ωB97M-V//ωB97X-D3(BJ) predicts that the gas-phase dissociative electron attachment e⁻ + RuCpH → RuCp + H⁻ (remark: not checked against measurements) has a thermodynamic threshold (T = 0 K) of 2.40 eV. r2SCAN-D4//ωB97X-D3(BJ) predicts that the gas-phase dissociative electron attachment e⁻ + ZnMe(Me-amd) → ZnMe⁻ + Me-amd (Me-amd: N,N'-dimethylacetamidinato) (remark: not checked against measurements) has a thermodynamic threshold (T = 0 K) of 2.73 eV. CCSD(T)//ωB97X-D3(BJ) predicts that the gas-phase ion-pair dissociation e⁻ + WF2Cl → WF2⁺ + Cl⁻ + e⁻ (remark: not checked against measurements) has a thermodynamic threshold (T = 0 K) of 8.91 eV. r2SCAN-D4//ωB97X-D3(BJ) predicts that the gas-phase dissociative electron attachment e⁻ + MoCpMe → MoMe + Cp⁻ (remark: not checked against measurements) has a thermodynamic threshold (T = 0 K) of 1.29 eV. B2GP-PLYP-D3(BJ)//ωB97X-D3(BJ) gives electron-impact cracking of Zn(CF3)2 gas to Zn(CF3)⁺ + CF3 + 2e⁻ (remark: not checked against measurements) a thermodynamic threshold (T = 0 K) of 11.19 eV. CCSD(T)//ωB97X-D3(BJ) predicts that the gas-phase dissociative ionization e⁻ + V(O)Me2 → VMe2⁺ (rearranged) + O + 2 e⁻ (remark: not checked against measurements; a large triples correction) has a thermodynamic threshold (T = 0 K) of 13.51 eV. PBE0-D3(BJ)//ωB97X-D3(BJ) predicts that the gas-phase dissociative electron attachment e⁻ + InMe2(NEtMe) → InMe(NEtMe)⁻ + CH3 (remark: not checked against measurements) has a thermodynamic threshold (T = 0 K) of 1.10 eV. ωB97M-V//ωB97X-D3(BJ) predicts that the gas-phase ion-pair dissociation e⁻ + ReO2Cl2 → ReOCl2⁺ + O⁻ + e⁻ (remark: not checked against measurements; a ground state's spin is unsure) has a thermodynamic threshold (T = 0 K) of 13.14 eV. PBE0-D3(BJ)//ωB97X-D3(BJ) predicts that the gas-phase dissociative electron attachment e⁻ + CH3CF=CH2 → CH3CFCH + H⁻ (parent molecule: 2-fluoropropene) (remark: not checked against measurements) has a thermodynamic threshold (T = 0 K) of 4.18 eV. ωB97M-V//ωB97X-D3(BJ) gives the gas-phase dissociative electron attachment e⁻ + Hf(NH2)(NMe2)3 → Hf(NH2)(NMe2)2 + NMe2⁻ (remark: not checked against measurements) a thermodynamic threshold (T = 0 K) of 3.64 eV. PBE0-D3(BJ)//ωB97X-D3(BJ) gives the gas-phase ion-pair formation e⁻ + MgCl(OSiMe3) → Mg(OSiMe3)⁺ (rearranged) + Cl⁻ + e⁻ (remark: not checked against measurements) a thermodynamic threshold (T = 0 K) of 8.20 eV. B2GP-PLYP-D3(BJ)//ωB97X-D3(BJ) predicts that the gas-phase dissociative electron attachment e⁻ + Sn(iPr)(NMe2)3 → Sn(iPr)(NMe2)2 + NMe2⁻ (remark: not checked against measurements) has a thermodynamic threshold (T = 0 K) of 2.07 eV.